Calculations on USr2Na3O6 (space group C2/m, No. 12) with r²SCAN+U yield a magnetisation of 0.064 T.
With r²SCAN+rVV10, we obtain for NpCaNa2Br8 (space group P2/m, No. 10) a magnetisation of 0.091 T.
Calculations on Rh2CrO6 (space group P4_2/mnm, No. 136) with r2SCAN yield a magnetisation of 0.016 T and a spin polarisation at Fermi level of 7 %.
With r2SCAN, we obtain for Pu(TeO3)2 (space group P21/c) a magnetisation of 0.34 T.